crystal & case & functional & remark & result \\
\hline
α-cristobalite SiO2(101) with 4.9 single silanols per nm² & band of the bend of OH bonded to Si (mixed with the Si-O stretch of OH bonded to Si; one mode per cell) at the reacting site after the step O-MoCl4* + N2H4 → O-MoCl3(NHNH2)* + HCl (earlier: MoCl5 binds at O-H and loses Cl as HCl), 1.6 nm² cell & r2SCAN+rVV10 & such values missed their lab check in r2SCAN+rVV10; the product may have lower forms & wave number (harmonic) 883 cm⁻¹ \\
β-Si$_3$N$_4$(0001) with NH$_2$ and NH coverages of 6.0 and 6.0 nm⁻² & band of the Si-N stretch of NH2 bonded to Si (mixed with the rock of CH3 bonded to Si; one mode per cell) at the reacting site after the step N-H* + SiMe3Cl → N-SiMe3* + HCl, 1.5 nm² cell & r2SCAN+rVV10 & such values missed their lab check in r2SCAN+rVV10; the product may have lower forms & wave number (harmonic) 852 cm⁻¹ \\
ferroelectric orthorhombic hafnium dioxide & tantalum atom occupying a hafnium lattice site complexed with the hydrogen interstitial, charge -2, C1 symmetry, local vibrational mode: the 2nd highest of 3 & RPBE at r2SCAN's lattice & - & wave number within the harmonic approximation 1307 cm⁻¹ \\